Computed values

crystal, symmetry, theory, remark, E_form [eV atom⁻¹]
CuTlF4, #166, DFT (PBEsol), -, -1.50
ordered Hf0.5Ti0.5Si, #47, DFT (PBE), -, -0.47
Ca2TiNbO6, #123, DFT (r2SCAN), -, -3.24
LaLu3O6, P3m1, DFT (PBEsol), -, -3.48
Cd3SiO, Pm-3m, DFT (r2SCAN), -, 0.01
Sc2Ge2O5, #164, DFT (PBE), doubtful: it includes the strain energy of another functional's geometry, -2.13
LuNi2B2C, #139, MACE-MPA-0 (machine-learned potential), -, -0.54
CaPb3, #221, SevenNet-0 (machine-learned potential), -, -0.33
HfTi2VSi8, #6, SCAN, doubtful: it includes the strain energy of another functional's geometry, -0.44
Mn2GaAl2, #83, DFT (PBE), -, -0.18
WTeO6, #4, DFT (PBE), doubtful: it includes the strain energy of another functional's geometry, -1.44
SnTiI8, P2, PET-OMAD-S+D3(BJ) (machine-learned potential), -, -0.90